First-principles data

monoclinic Y4AgSeS2 in P2/m, #10 by r2SCAN -> real dielectric function ε_1(633 nm) -2.7, imaginary part of the dielectric function at 633 nm 12
Sr2MnRhO6 in I4/m by r2SCAN+U -> ρ 6.15 g/cm³